DFT-r2SCAN predicts that Mn2NiPd9Ga2 (Cmmm) (middle pair) has an electronic density of states near the Fermi level (within about 0.4 eV) of 0.494 states/eV per atom, a spin polarisation near the Fermi level of -33.88 % and a maximum atom-resolved spin moment of 4.236 Bohr magnetons. r2SCAN+D3(BJ) predicts that AgSCO3F3 (R-3, rhombohedral) has a formation energy of -1.34 eV per atom. DFT-HSE06 predicts that a palladium atom occupying a calcium lattice site (Pd_Ca) in cubic pyrochlore calcium pyrotantalate (1 out of 8) has a lattice parameter a of 10.42 angstrom, a ⟨d⟩ from the doped site to its 2 NNs of 2.027 angstrom and a relative change in volume per atom of -0.367 %. PBEsol+U predicts that VMg2O4 (Fd-3m, cubic) has an electronic density of states near the Fermi level (within about 0.4 eV) of 0.350 states/eV per atom, a spin polarisation near the Fermi level of 100 % and a maximum atom-resolved spin moment of 1.113 Bohr magnetons. DFT-HSE06 gives a neutral In interstitial in In6GaN7 (Imm2) (28-atom cell) a calculated widest DOS gap near the Fermi level E_F of 0.395 eV and a calculated energy gap between occupied and unoccupied states of 0.000 eV. DFT (LDA) gives the (100) face of Cu2NiRh (I-4m2, tetragonal) (7.3 Å slab) an electronic density of states near the Fermi level (within about 0.2 eV) of 1.413 states/eV per atom, a spin polarisation near the Fermi level of -24.42 % and a maximum atom-resolved spin moment of 0.379 Bohr magnetons. DFT-HSE06 predicts that AgBC4PN3 (R3m, rhombohedral) has a volume of 20.9 Å³ per atom. DFT-HSE06 predicts that a tin atom occupying a phosphorus lattice site (Sn_P) (next to 4 In) in Ga4In3P4As3 (R3m, rhombohedral) (1 out of 12) (remark: doubtful) has a total spin moment per cell of 0.000 Bohr magnetons and a maximum atom-resolved spin moment of 0.000 Bohr magnetons. r2SCAN+D3(BJ)-ATM+SOC gives InRh2Zr2 (P4/mbm, tetragonal) an electronic density of states near the Fermi level (within about 0.2 eV) of 0.599 states/eV per atom. DFT-r2SCAN predicts that Zn4CdS4Se (I-4m2, tetragonal) has a hole effective mass (harmonic mean over directions) of 0.388 m0. DFT-r2SCAN predicts that the (010) face of CdTlSb (Pnma, orthorhombic) (4.9 Å slab) has a surface energy of 0.36 J m⁻². DFT-r2SCAN gives a gold atom occupying an iron lattice site (Au_Fe) (next to 6 Ga and 3 U) in Ga3PtFe2U3 (P3, trigonal) (1 out of 6) (remark: doubtful) an electronic density of states near the Fermi level (within about 0.4 eV) of 1.076 states/eV per atom, a spin polarisation near the Fermi level of 50.63 %, a total spin moment per cell of 14 Bohr magnetons and a maximum atom-resolved spin moment of 2.165 Bohr magnetons. DFT-PBEsol predicts that S substituting for O in rutile VO2 (P42/mnm) (1 in 16) has an energy of substitution of 3.94 eV. N12-SX gives a tungsten atom occupying a tantalum lattice site (W_Ta) in MoNbTaP3 (P3m1, trigonal) (1 out of 4) an electronic density of states near the Fermi level (within about 0.4 eV) of 0.306 states/eV per atom. MACE-MPA-0 (machine-learned potential) gives Ni3Cu5Pt6Co2 (C2, monoclinic) a bulk elastic modulus of 186 GPa. DFT (LDA) predicts that the (001) face of Al5V4 (I4/mmm, tetragonal) (3.5 Å slab) has a workfunction of 4.38 eV. DFT-HSE06 predicts that Ruddlesden-Popper ZrBa2O4 has a calculated widest DOS gap near the Fermi level E_F of 4.620 eV and a calculated energy gap between occupied and unoccupied states of 4.620 eV. DFT-PBEsol predicts that a neutral Mo vacancy (15-fold site) in Mo9NiSi6 (C2) (32-atom cell) has an electronic density of states near the Fermi level (within about 0.4 eV) of 0.637 states/eV per atom. DFT-r2SCAN gives the (010) face of magnesium orthogermanate (Pbam, orthorhombic) (4.5 Å slab) an E_vac − E_VBM of 6.00 eV. HSEsol predicts that the (101) surface of Ra2TeH2 (I4/mmm) (4.2 Å film) has a calculated band gap of 2.67 eV. DFT-PBEsol gives CrSc2F8 (C2/m, monoclinic) (remark: doubtful) a hole effective mass (harmonic mean over directions) of 3.188 m0. DFT-r2SCAN predicts that Pd4Pt2Fe4CrMn (P-1, triclinic) (remark: doubtful: it includes the strain energy of another functional's geometry) has a formation energy of -0.19 eV per atom. ωB97X gives SnZnAgCuS4 (I-4, tetragonal) a volume of 21.9 Å³ per atom. MS1 gives an arsenic atom occupying a gold lattice site (As_Au) in AuNiTe4 (P2/m, monoclinic) (1 out of 4) an electronic density of states near the Fermi level (within about 0.4 eV) of 0.493 states/eV per atom.